{"formula": "Ta5As2P3", "sg": "P-6m2", "case": "neutral P-on-As antisite, 30-atom cell", "xc": "HSE", "near-Fermi-level density of states (DOS, window half-width ≈ 0.4 eV) [states/eV per atom]": 0.116}
{"formula": "trigonal NiLaO₆At", "sg": "P312", "case": "neutral At self-interstitial, supercell of 27 atoms", "xc": "r²SCAN", "remark": "doubtful", "total spin moment m_s of the cell [μ_B]": 1, "maximum spin magnetic moment on a single atom [μ_B]": 0.438}
{"formula": "orthorhombic zinc monoxide (ZnO)", "sg": "Pnma", "case": "(001) face, film thickness 10.4 Å", "lab value": "bulk ZnO (phase not stated): band gap = 3.2 eV (near room temperature)", "xc": "HSEsol", "computed E_gap [eV]": 2.67}
{"formula": "Si5C", "sg": "P-4m2", "xc": "HSE", "near-Fermi-level density of states (DOS, window half-width ≈ 0.4 eV) [states/eV per atom]": 0.019}